Computed values

heavily doped InSb (F-43m) with 1.56% substitution of In by Sn ([Sn] = 2.3×10²⁰ cm⁻³), periodic doping, neutral charge state, lattice vectors held at pristine r2SCAN+rVV10 values, SOC off; r²SCAN (remark: not checked against measurements); Fermi level above the conduction band edge (undoped host with as many electrons in rigid bands): 0.842 eV; density of states at the Fermi level (undoped host with as many electrons in rigid bands): 1.9e+21 per eV per cm³